Formula	Symmetry	System	Method	DOS within ~0.4 eV of E<sub>F</sub> [states/eV per atom]
V3Au2	I4/mmm	neutral V vacancy (8-fold site), 25-atom cell	DFT-r2SCAN	0.828
ZrTiCu<sub>2</sub>Si<sub>4</sub>	P4mm	-	DFT-PBEsol	0.408
T′-phase La<sub>2</sub>CuO<sub>4</sub>	-	Cl on the O site (4-fold site), 1/20 substitution	EV93	0.106
Pd9Au2Zn	P4/mmm	-	DFT (LDA)	1.085